chalcopyrite AlCuS₂ was studied in HSE06 hybrid DFT, where its calculated Eg^dir equals 3.16 eV. Experimentally, it has a band gap of 3.49 eV (chalcopyrite, 300 K, direct, electroreflectance).

Within r2SCAN meta-GGA, FKO₂Sn (space group No. 123) is found to have a mass density of 5.04 g/cm3, a decomposition energy ΔEd (compound minus competing phases) of 173 meV per atom and a cohesion energy of 4.25 eV/atom.

Within r2SCAN meta-GGA, AgS₂Y (space group No. 109) is found to have a heat of formation of -1.55 eV/atom.

MgP₂Sr₂ (space group No. 36) was studied in perturbation theory for the dielectric response (r2SCAN), where its electronic dielectric constant used for the polaron calculation equals 6.88.

BaPd2P2 (space group I4/mmm) was studied in r2SCAN+rVV10, where its atomic volume equals 18.7 Å³ per atom.

Within r2SCAN meta-GGA, Li₄MnP₆Rh₆ (space group No. 229) is found to have a mass density of 6.32 g/cm3, a decomposition energy ΔEd (compound minus competing phases) of 109 meV per atom, a cohesion energy of 4.42 eV/atom and a total DOS at the Fermi energy of 0.21 per eV per atom.

Within r2SCAN+U, CoNaO₂ (space group No. 122) is found to have an atomic volume of 13.3 Å³ per atom.

Within r2SCAN meta-GGA, MgRhSb (space group No. 216) is found to have a r2SCAN resistivity of a square wire of width 8 nm at 300 K of 24.8 μΩ cm.

Within r2SCAN+D4, BrDyS (space group No. 59) is found to have an atomic volume of 29.5 Å³ per atom.

Within HSE06 hybrid DFT, AgSbS2 (space group R-3m) is found to have a calculated band gap of 0.59 eV. When AgSbS2 (phase not stated) is measured, the band gap is 1.73 eV.

Cl₄INa (space group No. 124) was studied in r2SCAN meta-GGA, where its atomic volume equals 29.3 Å³ per atom.

Within HSE06 hybrid DFT, Cd₂NaSbTe (space group No. 156) is found to have a calculated band gap of 0.65 eV.

Ba₂CuP₂Pt (space group No. 25) was studied in DFT (PBEsol), where its atomic volume equals 22.9 Å³ per atom.

Hg₇O₃₆Sr₅Ti₁₂ (space group No. 71) was studied in r2SCAN meta-GGA, where its atomic volume equals 11.6 Å³ per atom.

Within G0W0 with spin-orbit coupling, Br₂F₂HgRb₂ (space group No. 139) is found to have a calculated band gap of 4.38 eV.

Within r2SCAN meta-GGA, Mo₃Zr (space group No. 223) is found to have a heat of formation of 0.26 eV/atom.